Within r2SCAN+rVV10, the reaction Si-CH3 + H2 → Si-H + CH4 of one molecule with one Si-CH3 bond in amorphous hydrogenated silicon carbide (a-SiC:H) containing 42 at.% hydrogen (Si₄₀C₄₄H₆₀ model) (at one 1.88 Å bond picked as typical, with the attacked Si bonded to 4 C, and the leaving C to 3 H and 1 Si at angles of 106°, 108° and 120° to the bond, at the transition state) (remark: the glass is a bond-switching model; other bonds change too) is found to have a Bader effective charge of the Si being attacked of 2.79 e, a Bader charge on the leaving C atom of -0.38 e, a Bader charge of the molecule's attacking hydrogen of -0.47 e and a net Bader charge on the transferring H of 0.06 e. The reaction Si-O + H2S → Si-SH + H-O of one molecule with one Si-O bond in carbon-doped oxide (SiCOH) with two CH3 for every three Si (amorphous Si₂₇C₁₈O₄₅H₅₄ model) (molecule in place ahead of cleavage of one typical 1.63 Å bond, between the attacked Si center with 3 O and 1 C ligands and a leaving O shared by 2 Si at an angle of 148 degrees) was studied in r2SCAN+rVV10 (remark: the glass is a bond-switching model), where its Bader effective charge of the Si being attacked equals 3.16 e, its Bader charge on the leaving O atom equals -1.64 e, its Bader charge q of the S from the incoming molecule equals 0.09 e and its net Bader charge on the transferring H equals -0.03 e. Within r2SCAN+rVV10, the reaction Si-CH3 + NH3 → Si-NH2 + CH4 of one molecule with one Si-CH3 bond in amorphous SiCN:H with a hydrogen content of 39 at.% (simulation cell Si₃₆N₂₂C₂₈H₅₄) (one representative site, still adsorbate-free, r(Si–C) = 1.87 Å, first shell of attacked Si: 2 N + 2 C, of leaving C: 3 H + 1 Si, at 107°, 111° and 115° from the C–Si bond) (remark: the glass is a bond-switching model) is found to have a Bader effective charge of the Si being attacked of 2.91 e and a Bader charge on the leaving C atom of -0.72 e. The reaction Si-C + H2O → Si-OH + H-C of one molecule with one Si-C bond in hybrid organosilica glass (SiCOH) with CH₂ substituted for one in four bridging oxygens (simulation cell Si₃₂C₁₆O₄₈H₃₂) (at one 1.87 Å bond picked for a low product, with the attacked Si bonded to 2 O and 2 C, and the leaving C to 2 H and 2 Si at angles of 107°, 111° and 116° to the bond, in the product) was studied in r2SCAN+rVV10 (remark: the glass is a bond-switching model), where its Bader effective charge of the Si being attacked equals 3.15 e, its Bader charge on the leaving C atom equals -0.80 e, its Bader charge q of the O from the incoming molecule equals -1.47 e and its net Bader charge on the transferring H equals 0.02 e. Within r2SCAN+rVV10, the reaction Si-O + HCl → Si-Cl + H-O of one molecule with one Si-O bond in SiO₂ in the amorphous state (reacted configuration for one typical 1.62 Å bond, starting first shell of attacked Si: 4 O, of departing O: 2 Si, starting angle at O 140°) (remark: a learned potential made the glass; the attacked bond doesn't fully break) is found to have a Bader effective charge of the Si being attacked of 3.20 e, a Bader charge on the leaving O atom of -1.50 e, a Bader charge q of the Cl from the incoming molecule of -0.75 e and a net Bader charge on the transferring H of 0.68 e. Within r2SCAN+rVV10, the reaction Si-H + H2O → Si-OH + H2 of one molecule with one Si-H bond in amorphous silicon nitride with excess silicon and 13 at.% incorporated H (SiN:H, simulated as Si₅₂N₅₆H₁₆) (at one 1.48 Å bond picked as typical, with the attacked Si bonded to 1 H and 3 N, and the leaving H to 1 Si, with the molecule beside it, before it reacts) (remark: the glass is a bond-switching model) is found to have a Bader effective charge of the Si being attacked of 3.01 e, a Bader charge on the leaving H atom of -0.67 e, a Bader charge q of the O from the incoming molecule of -1.25 e and a net Bader charge on the transferring H of 0.61 e. Within r2SCAN+rVV10, the reaction Si-O + HF → Si-F + H-O of one molecule with one Si-O bond in Si₂N₂O in the amorphous state (product of attack on Si bonded to 1 O and 3 N at one representative 1.64 Å bond, displacing O bonded to 2 Si at 114° to that bond) (remark: a learned potential made the glass; the attacked bond doesn't fully break) is found to have a Bader effective charge of the Si being attacked of 3.17 e, a Bader charge on the leaving O atom of -1.58 e, a Bader charge q of the F from the incoming molecule of -0.86 e and a net Bader charge on the transferring H of 0.68 e. The reaction Si-OH + NH3 → Si-NH2 + H2O of one molecule with one Si-OH bond in a-SiO₂ (1 OH per 6 Si, Si₃₆O₇₅H₆ supercell) (at one 1.61 Å bond picked for a low transition state, with the attacked Si bonded to 4 O, and the leaving O to 1 H and 1 Si at an angle of 131° to the bond, at the transition state) was studied in r2SCAN+rVV10 (remark: the glass is a bond-switching model; other bonds change too; the highest of 2 saddles), where its Bader effective charge of the Si being attacked equals 3.22 e, its Bader charge on the leaving O atom equals -1.36 e, its Bader charge q of the N from the incoming molecule equals -1.58 e and its net Bader charge on the transferring H equals 0.59 e.